ScPS4 (space group P-1) by r2SCAN+rVV10 → mean Bader charge (Sc) 1.87 e, mean Bader charge (P) 1.61 e, mean Bader charge (S) -0.87 e
Ga4Al2Bi (space group C2/m, monoclinic) by DFT-r2SCAN → mean Bader charge (Ga) -0.28 e, mean Bader charge (Al) 0.53 e, mean Bader charge (Bi) 0.03 e
Ca2Fe12As7 (space group Pm) by DFT-r2SCAN → mean Bader charge (Ca) 1.34 e, mean Bader charge (Fe) 0.41 e, mean Bader charge (As) -1.09 e
C14H11GdN2O11 (space group P-1) by r2SCAN+rVV10 → mean Bader charge (N) -1.31 e, mean Bader charge (H) 0.45 e, mean Bader charge (Gd) 2.28 e, mean Bader charge (C) 0.66 e, mean Bader charge (O) -1.26 e
Y6PaO12 (space group R-3, rhombohedral) by DFT-r2SCAN → mean Bader charge (Y) 2.24 e, mean Bader charge (Pa) 2.93 e, mean Bader charge (O) -1.36 e
BaCeI4 (space group C2/c, monoclinic) by r2SCAN+U → mean Bader charge (Ba) 1.53 e, mean Bader charge (Ce) 1.42 e, mean Bader charge (I) -0.74 e
ordered Hf0.5Zr0.5O2 (space group P-1, triclinic) by DFT-r2SCAN → mean Bader charge (Hf) 2.73 e, mean Bader charge (Zr) 2.69 e, mean Bader charge (O) -1.35 e
Rb3CeY2S6 (space group C2/m, monoclinic) by r2SCAN+rVV10 → mean Bader charge (Rb) 0.80 e, mean Bader charge (Ce) 1.88 e, mean Bader charge (Y) 2.04 e, mean Bader charge (S) -1.39 e
BaRhV2O8 (space group P-3, trigonal) by DFT-r2SCAN → mean Bader charge (Ba) 1.68 e, mean Bader charge (Rh) 1.80 e, mean Bader charge (V) 2.24 e, mean Bader charge (O) -1.00 e
Au5In3 (space group Cmmm) by DFT-r2SCAN → mean Bader charge (Au) -0.48 e, mean Bader charge (In) 0.81 e
Cs2PbUS4 (space group P2/m, monoclinic) by r2SCAN+rVV10 → mean Bader charge (Cs) 0.79 e, mean Bader charge (Pb) 1.06 e, mean Bader charge (U) 2.12 e, mean Bader charge (S) -1.19 e
Y8BiAs3Te4 (space group R-3m, rhombohedral) by r2SCAN+rVV10 → mean Bader charge (Y) 1.72 e, mean Bader charge (Bi) -1.77 e, mean Bader charge (As) -2.03 e, mean Bader charge (Te) -1.47 e
Mg2In8Al (space group P4/mmm, tetragonal) by DFT-r2SCAN → mean Bader charge (Mg) 1.43 e, mean Bader charge (In) -0.41 e, mean Bader charge (Al) 0.44 e
EuAu2In4 (space group Pnma, orthorhombic) by DFT-r2SCAN → mean Bader charge (Eu) 1.29 e, mean Bader charge (Au) -1.21 e, mean Bader charge (In) 0.28 e
C18H12N2O4 (space group P-1) by r2SCAN+rVV10 → mean Bader charge (C) 0.34 e, mean Bader charge (H) 0.09 e, mean Bader charge (O) -1.17 e, mean Bader charge (N) -1.23 e
BaCrTe3 (space group Pbcm, orthorhombic) by r2SCAN+rVV10 → mean Bader charge (Ba) 1.36 e, mean Bader charge (Cr) 0.98 e, mean Bader charge (Te) -0.78 e